Simulation summary

Ta6ReAu (Pm-3, cubic), face: (1 1 1)
functional: r2SCAN+rVV10
surface energy of the lowest termination of (111): 2.60 J/m²
work function of the lowest termination of (111): 4.01 eV

gadolinium zirconate pyrochlore, face: (1 1 1)
functional: r2SCAN meta-GGA
surface energy of the lowest termination of (111): 1.07 J/m²

Sr4Nb5O15 (C2/m, monoclinic), face: (1 1 1)
functional: r2SCAN meta-GGA
surface energy of the lowest termination of (111): 0.77 J/m²
work function of the lowest termination of (111): 2.13 eV